{"formula": "ZrAsS", "sg": "Immm", "xc": "r2SCAN+rVV10", "crystallographic density Dx [g cm⁻³]": 5.73, "ΔE vs. competing phases [meV/atom]": -54, "energy of cohesion [eV per atom]": 5.49, "density of states at the Fermi level [per eV per atom]": 0.19}
{"formula": "TaRuB", "sg": "Pmma", "xc": "r2SCAN+rVV10", "crystallographic density Dx [g cm⁻³]": 13.49, "ΔE vs. competing phases [meV/atom]": 14, "energy of cohesion [eV per atom]": 7.79, "density of states at the Fermi level [per eV per atom]": 0.52}
{"formula": "CaNb₂O₄", "sg": "Pbcm", "xc": "r²SCAN", "crystallographic density Dx [g cm⁻³]": 5.48, "energy of cohesion [eV per atom]": 6.69}
{"formula": "Ti₈W₂Os", "sg": "C2/m", "case": "NM calculation", "xc": "r²SCAN", "crystallographic density Dx [g cm⁻³]": 8.77, "energy of cohesion [eV per atom]": 5.74, "density of states at the Fermi level [per eV per atom]": 1.143}
{"formula": "La₃InN", "sg": "Cmcm", "xc": "r²SCAN", "crystallographic density Dx [g cm⁻³]": 6.59, "ΔE vs. competing phases [meV/atom]": 121, "energy of cohesion [eV per atom]": 4.71, "density of states at the Fermi level [per eV per atom]": 0.71, "experiment": "La3InN (cubic, Pm-3m): density 6.821 g/cm³ (calculated from X-ray lattice parameter)"}
{"formula": "MgHgSe2", "sg": "I-42d", "xc": "r2SCAN+rVV10", "crystallographic density Dx [g cm⁻³]": 5.80, "ΔE vs. competing phases [meV/atom]": 36, "energy of cohesion [eV per atom]": 2.82}
{"formula": "ZrGa2", "sg": "Cmmm", "xc": "r²SCAN", "crystallographic density Dx [g cm⁻³]": 7.20, "ΔE vs. competing phases [meV/atom]": 26, "energy of cohesion [eV per atom]": 4.40, "density of states at the Fermi level [per eV per atom]": 0.31}
{"formula": "Ru₂Be₂Al", "sg": "P4/mbm", "xc": "r²SCAN", "crystallographic density Dx [g cm⁻³]": 7.50, "ΔE vs. competing phases [meV/atom]": -66, "energy of cohesion [eV per atom]": 5.37, "density of states at the Fermi level [per eV per atom]": 0.17}
{"formula": "CrB-type HfAl", "sg": "Cmcm", "xc": "r²SCAN", "crystallographic density Dx [g cm⁻³]": 9.09, "ΔE vs. competing phases [meV/atom]": 20, "energy of cohesion [eV per atom]": 5.43, "density of states at the Fermi level [per eV per atom]": 0.51, "experiment": "density 9.07 g/cm³ (Bf type, powder, X-ray density from cell)"}
{"formula": "LaGaGe₂O₇", "sg": "P2₁/c", "xc": "r²SCAN", "crystallographic density Dx [g cm⁻³]": 5.50, "ΔE vs. competing phases [meV/atom]": 4, "energy of cohesion [eV per atom]": 5.51}
{"formula": "Ti₂NbTl", "sg": "Cmcm", "xc": "r²SCAN", "crystallographic density Dx [g cm⁻³]": 8.93, "ΔE vs. competing phases [meV/atom]": 9, "energy of cohesion [eV per atom]": 4.52, "density of states at the Fermi level [per eV per atom]": 0.98}
{"formula": "GdAuZn2", "sg": "Cmcm", "xc": "r²SCAN", "crystallographic density Dx [g cm⁻³]": 10.57, "ΔE vs. competing phases [meV/atom]": 10, "energy of cohesion [eV per atom]": 3.16, "density of states at the Fermi level [per eV per atom]": 0.64}
{"formula": "Cu2HgAlS4", "sg": "I-42m", "xc": "r2SCAN+rVV10", "crystallographic density Dx [g cm⁻³]": 5.13, "ΔE vs. competing phases [meV/atom]": 31, "energy of cohesion [eV per atom]": 3.72, "density of states at the Fermi level [per eV per atom]": 0.73}
{"formula": "GdHg₃", "sg": "P6₃/mmc", "xc": "r²SCAN", "crystallographic density Dx [g cm⁻³]": 13.21, "ΔE vs. competing phases [meV/atom]": -33, "energy of cohesion [eV per atom]": 1.76, "density of states at the Fermi level [per eV per atom]": 0.50}
{"formula": "Ag2ZnSiSe4", "sg": "I-4", "xc": "r2SCAN+rVV10", "crystallographic density Dx [g cm⁻³]": 5.47, "ΔE vs. competing phases [meV/atom]": 11, "energy of cohesion [eV per atom]": 3.40}
{"formula": "Cd₂AuGaSe₂S₂", "sg": "Cm", "xc": "r2SCAN+rVV10", "crystallographic density Dx [g cm⁻³]": 6.17, "ΔE vs. competing phases [meV/atom]": 146, "energy of cohesion [eV per atom]": 3.14}
{"formula": "Nb₂Ir", "sg": "P4₂/mnm", "xc": "r2SCAN+rVV10", "crystallographic density Dx [g cm⁻³]": 12.64, "ΔE vs. competing phases [meV/atom]": -16, "energy of cohesion [eV per atom]": 7.58, "density of states at the Fermi level [per eV per atom]": 0.77}
{"formula": "Ti₇Nb₈FeC₁₆", "sg": "P1̄", "xc": "r²SCAN", "crystallographic density Dx [g cm⁻³]": 6.44, "ΔE vs. competing phases [meV/atom]": 75, "energy of cohesion [eV per atom]": 7.29, "density of states at the Fermi level [per eV per atom]": 0.29}
{"formula": "zinc-blende GaSb", "sg": "F-43m", "xc": "r2SCAN+rVV10", "crystallographic density Dx [g cm⁻³]": 5.59, "ΔE vs. competing phases [meV/atom]": -206, "energy of cohesion [eV per atom]": 3.12, "experiment": "density 5.619 g/cm³ (sphalerite), cohesive energy 134 kcal/mol"}
{"formula": "Cd4ZnS5", "sg": "R3m", "xc": "r²SCAN", "crystallographic density Dx [g cm⁻³]": 4.64, "ΔE vs. competing phases [meV/atom]": 24, "energy of cohesion [eV per atom]": 2.86}
{"formula": "Y₃Zr₂N₄", "sg": "P3̄m1", "xc": "r2SCAN+D4", "crystallographic density Dx [g cm⁻³]": 6.17, "ΔE vs. competing phases [meV/atom]": 47, "density of states at the Fermi level [per eV per atom]": 0.22}
{"formula": "V6MnSi", "sg": "Pm-3", "xc": "r²SCAN", "crystallographic density Dx [g cm⁻³]": 6.29, "ΔE vs. competing phases [meV/atom]": 30, "energy of cohesion [eV per atom]": 4.78, "density of states at the Fermi level [per eV per atom]": 0.68}
{"formula": "CoNi₈", "sg": "P3̄m1", "xc": "r²SCAN", "crystallographic density Dx [g cm⁻³]": 9.26, "ΔE vs. competing phases [meV/atom]": 8, "energy of cohesion [eV per atom]": 4.66, "density of states at the Fermi level [per eV per atom]": 1.14}
{"formula": "PtHfTe4", "sg": "Pmn21", "xc": "r2SCAN+D4", "crystallographic density Dx [g cm⁻³]": 8.22}
{"formula": "Mg17CdAl11", "sg": "Cm", "xc": "r²SCAN", "crystallographic density Dx [g cm⁻³]": 2.37, "ΔE vs. competing phases [meV/atom]": 4, "energy of cohesion [eV per atom]": 2.42, "density of states at the Fermi level [per eV per atom]": 0.30}
{"formula": "CuSi₂P₃", "sg": "Cc", "xc": "r²SCAN", "crystallographic density Dx [g cm⁻³]": 3.30, "ΔE vs. competing phases [meV/atom]": -100, "energy of cohesion [eV per atom]": 4.17}
{"formula": "CuBe", "sg": "Pm3̄m", "xc": "r2SCAN+rVV10", "crystallographic density Dx [g cm⁻³]": 6.35, "ΔE vs. competing phases [meV/atom]": -1, "energy of cohesion [eV per atom]": 4.12, "density of states at the Fermi level [per eV per atom]": 0.23}
{"formula": "Sr₈Y₃Cu₈BeNb₄O₃₂", "sg": "P1", "xc": "r2SCAN+U", "crystallographic density Dx [g cm⁻³]": 5.73, "ΔE vs. competing phases [meV/atom]": 56}
{"formula": "GdDyC4", "sg": "Cmmm", "xc": "GGA-PBEsol", "crystallographic density Dx [g cm⁻³]": 7.45, "ΔE vs. competing phases [meV/atom]": 69, "density of states at the Fermi level [per eV per atom]": 0.28}
{"formula": "InTe₃", "sg": "Cmcm", "xc": "r2SCAN+rVV10", "crystallographic density Dx [g cm⁻³]": 6.70, "ΔE vs. competing phases [meV/atom]": 80, "energy of cohesion [eV per atom]": 2.71, "density of states at the Fermi level [per eV per atom]": 0.35}
{"formula": "NaRhSe₂", "sg": "P3̄m1", "xc": "r2SCAN+rVV10", "crystallographic density Dx [g cm⁻³]": 5.86, "ΔE vs. competing phases [meV/atom]": -49, "energy of cohesion [eV per atom]": 3.93}
{"formula": "Sr₁₂Al₁₄O₃₃", "sg": "I4̄", "xc": "r²SCAN", "crystallographic density Dx [g cm⁻³]": 3.48, "ΔE vs. competing phases [meV/atom]": 18, "energy of cohesion [eV per atom]": 6.07}